First-principles data

Task: estimate the r²SCAN ΔSCF result for an In atom (with a share of the trapped electrons; neighbours O at 2.06, 2.13, 2.19 and 2.28 Å; nearest metal In at 2.78 Å; 1.75 Å from the defect) at an O vacancy holding one H (charge -1; as H on metal; the missing O was bonded to 3 In; nearest metals In at 1.7 Å, In at 1.9 Å, In at 2.2 Å, In at 3.3 Å and In at 3.7 Å) in amorphous In-Zn oxide (In:Zn = 2:1) (remark: not checked against measurements; a learned potential made the glass; it may ionize in a larger cell; metals trap two of the electrons, and in HSE06 such forms are almost never as stable as charge +1; without the cell's charged background, about 0.2 eV higher per unit of positive charge).
Answer: core-level In 3d binding-energy shift (relative to its element's mean in the defect-free film) -0.39 eV

Q: What does r²SCAN ΔSCF give for an In atom (with a share of the trapped electrons; neighbours O at 2.10, 2.15 and 2.24 Å; nearest metal In at 2.95 Å; 3.26 Å from the defect) at interstitial H (charge -1; as a hydroxyl; nearest metals Ga at 2.3 Å, In at 2.7 Å, In at 2.8 Å, In at 2.9 Å and In at 3.1 Å) in amorphous InGaO_x (In/Ga = 3/1) (remark: not checked against measurements; a learned potential made the glass; metals trap two of the electrons, and in HSE06 such forms are almost never as stable as charge +1; includes a lasting rearrangement of the glass; without the cell's charged background, about 0.2 eV higher per unit of positive charge)?
A: The core-level In 3d binding-energy shift (relative to its element's mean in the defect-free film) is -0.15 eV.